DFT results

Crystal; System; Method; Remark; Result
N-on-O substitutional defect near the amorphous SiO2/amorphous InGaZnO4 heterointerface; 6.5 Å into the a-InGaZnO4 from interface 1; r²SCAN; "one site in one model; the glass itself may hold the carrier; includes a wider rearrangement of the stack; an unsure charge correction; the same calculation in HSE06 missed its lab check"; "trap energy ET − EV for the +5/+4 transition, with respect to the a-InGaZnO4 valence band 1.17 eV; trap energy ET − EV for the +4/-1 transition, with respect to the a-InGaZnO4 valence band 1.23 eV"
substitutional tin (Sn_Ga) with additional fluorine near the a-Al2O3/a-InGaZnO4 heterointerface; 0.6 Å into the a-InGaZnO4 from interface 1; HSE06; "one site in one model; the glass itself may hold the carrier; the passivant doesn't stay bonded at the defect; includes a wider rearrangement of the stack; involves a charge at which the stack's own anions bond to each other; its depth differs with its charge; this method missed its lab check"; trap energy ET − EV for the +2/0 transition, with respect to the a-InGaZnO4 valence band 0.28 eV